{"compound": "CsO(010) deposited on rhombohedral Ga₂O₃(0001)", "method": "r2SCAN+rVV10 with HSE06 band edges", "valence offset (film less substrate) [eV]": 2.87, "conduction offset (film less substrate) [eV]": 1.47}
{"compound": "P63/mmc Hf(10-10) on P-3m1 La2O2Se(01-11)", "method": "r2SCAN+rVV10", "shortest distance across [Å]": 2.08, "interface dipole [eV]": 1.84}
{"compound": "β-W(110) covered by NiAl(110)", "method": "r2SCAN+rVV10", "work of separation [J/m²]": 4.64, "shortest distance across [Å]": 2.52, "contact potential [eV]": 0.81}
{"compound": "amorphous TiO₂ on a single-layer MoTe₂ substrate", "method": "dielectric-dependent PBE0", "remark": "a learned potential made the glass; this method failed its lab check", "calculated insulator gap [eV]": 4.661}
{"compound": "I4/mmm WSi2(001) on P-31m SrSb2O6(10-12)", "method": "r2SCAN+rVV10 with HSE06 band edges", "remark": "this method failed a lab check: a barrier's change between two metals on one substrate", "electron barrier [eV]": 0.51, "hole barrier [eV]": 4.34}
{"compound": "Pmmn RuB2(100) on P63/mmc BN(0001)", "method": "r2SCAN+rVV10", "remark": "this method failed a lab check: work of separation", "work of separation [J/m²]": 0.46}
{"compound": "AlF₃(011̄2) (rhombohedral trifluoride structure)–Rh(111) interface", "method": "r2SCAN+rVV10", "remark": "this method failed a lab check: a work of adhesion's change between two substrates", "work of separation [J/m²]": 0.47, "work of adhesion (at most twice the metal's surface energy) [J/m²]": 0.47, "contact angle [degrees]": 146}
{"compound": "Sc₂Si₂O₇(010) covered by BeF₂(101̄1)", "method": "r2SCAN+rVV10", "work of separation [J/m²]": 1.55, "shortest distance across [Å]": 1.58, "interface dipole [eV]": 0.35}
{"compound": "LaScO₃(001) (orthorhombic perovskite structure)–Al₃Sc(111) interface", "method": "r2SCAN+rVV10 with HSE06 band edges", "electron barrier [eV]": 1.79}
{"compound": "MgF₂(100) covered by Sc₂Se₃(001)", "method": "r2SCAN+rVV10", "work of separation [J/m²]": 0.44, "shortest distance across [Å]": 2.10, "interface dipole [eV]": -0.05}
{"compound": "Ni₄B₃ in contact with AlP(001)", "method": "r2SCAN with HSE06 band edges", "remark": "this method failed its lab check", "electron barrier [eV]": 0.65, "hole barrier [eV]": 1.61}
{"compound": "CaTa₄O₁₁(112̄0) deposited on Ga₂AsP(100) [zincblende (110)]", "method": "r2SCAN+rVV10 with HSE06 band edges", "valence offset (film less substrate) [eV]": -3.49, "conduction offset (film less substrate) [eV]": -0.30}
{"compound": "P63/mmc Ti(0001) on R-3c AlF3(01-12)", "method": "r2SCAN+rVV10", "remark": "this method failed a lab check: work of separation", "work of separation [J/m²]": 1.39}
{"compound": "MgB₇(001) with a Ta₂C(0001) overlayer", "method": "r2SCAN+rVV10 with HSE06 band edges", "remark": "this method failed a lab check: a barrier's change between two metals on one substrate", "electron barrier [eV]": 0.68, "hole barrier [eV]": 1.48}
{"compound": "SnS₂(0001) deposited on cubic HfO₂(111)", "method": "r2SCAN+rVV10 with HSE06 band edges", "valence offset (film less substrate) [eV]": 0.11, "conduction offset (film less substrate) [eV]": -3.04}
{"compound": "amorphous MgO on an AlGaAs₂ substrate", "method": "dielectric-dependent PBE0", "remark": "a learned potential made the glass; this method failed its lab check", "calculated insulator gap [eV]": 5.660}
{"compound": "Ni₂In₃ in contact with ZnO(0001)", "method": "r²SCAN", "interface energy [J/m²]": 0.02}
{"compound": "Ir(111) covered by LaOF(101)", "method": "r2SCAN+rVV10", "remark": "this method missed its lab check", "static permittivity of the film along the normal": 13.6}
{"compound": "Sr₃GeO(100) covered by Th(110)", "method": "r2SCAN+rVV10", "remark": "this method failed a lab check: work of separation", "work of separation [J/m²]": 1.08}
{"compound": "CuBSe₂(101) deposited on CaCN₂(011̄2)", "method": "r2SCAN+rVV10 with HSE06 band edges", "valence offset (film less substrate) [eV]": 1.16, "conduction offset (film less substrate) [eV]": -1.35}
{"compound": "InAs/AlₓGa₁₋ₓSb (x = 0.0625) interface grown on GaSb(001)", "method": "HSE06 + SOC", "electron barrier from the first layer into the second [eV]": 0.914, "hole barrier from the first layer into the second [eV]": -0.537, "calculated first layer's gap [eV]": 0.263, "calculated second layer's gap [eV]": 0.640}
{"compound": "Pd₃Co deposited on amorphous Al₂O₃", "method": "r²SCAN", "remark": "a learned potential made the glass; this method failed a lab check: effective work function on HfO₂", "effective work function [eV]": 4.932}
{"compound": "ScN(001) (rock salt structure)–Ir(111) interface", "method": "r2SCAN+rVV10", "spacing [Å]": 2.32}
{"compound": "BaTiO₃/BaₓSr₁₋ₓTiO₃ (x = 0.5) interface grown on SrTiO₃(001)", "method": "a dielectric-dependent hybrid + SOC", "remark": "this method failed a lab check: barrier for electrons", "electron barrier from the first layer into the second [eV]": 0.080}
{"compound": "GeSe(001) covered by AlGaAs₂(001) [zincblende (100)]", "method": "r2SCAN+rVV10", "work of separation [J/m²]": 0.54, "shortest distance across [Å]": 2.43, "interface dipole [eV]": 0.48}
{"compound": "NaLuS₂(0001) deposited on K₂Se₃(110)", "method": "r2SCAN+rVV10 with HSE06 band edges", "valence offset (film less substrate) [eV]": 0.44, "conduction offset (film less substrate) [eV]": 2.21}
{"compound": "amorphous Si₀.₆Ba₀.₄O₁.₆ on a GaN substrate", "method": "r²SCAN", "remark": "a learned potential made the glass", "insulator density [g/cm³]": 3.674, "insulator's optical permittivity": 2.572}
{"compound": "P4/mmm FePt(100) on Cmcm Al2TiO5(011)", "method": "r2SCAN+rVV10 with HSE06 band edges", "remark": "this method failed a lab check: a barrier's change between two metals on one substrate", "electron barrier [eV]": 0.61, "hole barrier [eV]": 4.11}
{"compound": "PtSn₂ in contact with Si(111)", "method": "r2SCAN with HSE06 band edges", "remark": "this method failed its lab check", "electron barrier [eV]": 0.83, "hole barrier [eV]": 0.28}
{"compound": "NbFeSb(110) covered by P₂O₅(100)", "method": "r2SCAN+rVV10", "work of separation [J/m²]": 0.32, "shortest distance across [Å]": 2.11, "interface dipole [eV]": 0.15}
{"compound": "VNi2 on Si(110)", "method": "r²SCAN", "interface energy [J/m²]": -0.23}
{"compound": "Y2Au on InP(110)", "method": "r2SCAN with HSE06 band edges", "remark": "this method failed its lab check", "electron barrier [eV]": 0.21, "hole barrier [eV]": 1.13}